First-principles data

Crystal & Symmetry & Method & Resistivity times mean free path, ρλ (in the basal plane) [10⁻¹⁶ Ω m²] & Resistivity times mean free path, ρλ (along c) [10⁻¹⁶ Ω m²] & Poisson's ratio (Hill average) & Longitudinal speed of sound in a polycrystal [km/s] & Transverse speed of sound in a polycrystal [km/s] & Elastic Debye temperature [K] \\
\hline
trigonal TaWMoN₃ & P3m1 & DFT-r2SCAN & 7.900 & 12.01 & 0.289 & 6.752 & 3.679 & 560.4 \\